crystal & space group & case & method & result \\
\hline
CSi$_{7}$Sn$_{8}$ & P1 & - & HSE06 & DOS near E$_{F}$ (about ±0.4 eV) 0.089 states/eV per atom \\
AsB$_{3}$NP & Cm & neutral antisite N on the As sublattice, supercell size: 24 atoms & HISS & DOS near E$_{F}$ (about ±0.4 eV) 0.006 states/eV per atom \\
Pd3Ni3GeSi5 & P4mm & neutral Pd vacancy (next to 1 Ge and 5 Si), 48-atom cell & PBEsol & DOS near E$_{F}$ (about ±0.4 eV) 0.310 states/eV per atom \\
AgAu$_{8}$Zn$_{5}$ & I-4 & - & HSE12 & DOS near E$_{F}$ (about ±0.4 eV) 0.227 states/eV per atom \\
C$_{4}$O$_{3}$Zr$_{8}$ & C2/m & - & LDA & DOS near E$_{F}$ (about ±0.4 eV) 0.347 states/eV per atom \\
SbSe$_{4}$Y$_{5}$ & C2/m & Br substituting for Se (site 2 of 2), 1 of 20 replaced & r2SCAN+SOC & DOS near E$_{F}$ (about ±0.4 eV) 0.475 states/eV per atom \\
F$_{5}$OTi$_{2}$ & Imm2 & vanadium substituting for Ti, 1 of 8 replaced & r2SCAN & DOS near E$_{F}$ (about ±0.4 eV) 0.330 states/eV per atom; spin polarization P close to the Fermi level 80.94 %; net spin magnetic moment per cell 5 μB \\
Pd6S & P-31c & neutral Pd-on-S antisite, 42-atom cell & r2SCAN+SOC & DOS near E$_{F}$ (about ±0.4 eV) 0.723 states/eV per atom \\